trigonal K₂PbSnAs₂ (P3m1) by PET-OMat-S (machine-learned potential) -> bulk modulus K 21 GPa
orthorhombic palladium monotelluride (Cmcm) by r2SCAN -> crystal density 8.366 g/cc, average distance from each atom to its closest neighbor 2.700 Å, a-axis lattice constant 5.140 Å, cell length b 7.410 Å, lattice parameter c 4.878 Å, average distance from the Pd site to its 6 nearest neighbors 2.754 Å [measured: PdTe (kotulskite, nickeline type, P63/mmc): density = 9.18 g/cm³]
CrB-type yttrium monosilicide, (100)-plane biaxial strain: +3% by r2SCAN -> a-axis lattice constant 4.209 Å, cell length b 10.88 Å, lattice parameter c 3.953 Å, crystal density 4.292 g/cc, average distance from each atom to its closest neighbor 2.768 Å, d_min(Si–first shell) 2.563 Å [measured: YSi (Cmcm): a = 4.25 Å (on the paper's own axes); unstrained YSi (Cmcm): density = 4.53 g/cm³ (X-ray)]
tetragonal SrRh₂As₂ (I4/mmm) by r2SCAN -> ρ_ph(300 K) in the ab plane 43.59 uOhm cm, phonon-limited electrical resistivity ρ_c at 300 K 42.84 uOhm cm, λ_e-ph 0.603, electronic mean free path ℓ at 300 K 3.718 nm
LaNbO4 (P2/c) by r2SCAN -> elastic-constant Debye temperature T_D 434.4 K
orthorhombic YInS₃ (Cmc2₁) by rVV10 -> average volume per atom 26.3 Å3/atom
MgHfIrGa (F-43m) by HSE06 -> average volume per atom 16.1 Å3/atom
tetragonal CaY₂Ag₂Au (I4mm) by MS-B86bl -> computed band gap 0.00 eV